Compound, Symmetry, Functional, Atomic volume [Å³ per atom]
Ca2Fe3O8, #2, DFT-r2SCAN, 11.9
Ni4BeAs, #31, DFT-r2SCAN, 10.6
KAuH2, #140, r2SCAN+rVV10, 16.3
BaSrHg2O4, #160, HSEsol, 20.9
Li2BeCo2F8, #24, r2SCAN+U, 11.4
UVC2, #62, r2SCAN+rVV10, 11.8
Ca2C, #225, DFT-r2SCAN, 20.4
LiYPdPb, #216, DFT-PBE, 20.1